DFT results

spinel V₂MgO₄, Ca_V, 25% Ca-doped
functional: r2SCAN
remark: not the ground state; doubtful: the cells may differ in a second way, such as a distortion that only some of them made, so their differences needn't come from the stated change
D(E) averaged from about 0.4 eV below to about 0.4 eV above E_F: 0.339 states/eV per atom

Sn₇Ti₁₀ (space group P3̄1m), Zr_Ti (14-fold site), substituted fraction x = 1/20
functional: TM
D(E) averaged from about 0.4 eV below to about 0.4 eV above E_F: 0.874 states/eV per atom

Ga₂In₂BAs₅ (space group R3m)
functional: r2SCAN
D(E) averaged from about 0.4 eV below to about 0.4 eV above E_F: 0.042 states/eV per atom

La₂Mg₅Ca (space group C2/m), Va_Mg[0] (next to 4 Ca and 8 Mg), 32-site supercell
functional: HSE06
D(E) averaged from about 0.4 eV below to about 0.4 eV above E_F: 0.690 states/eV per atom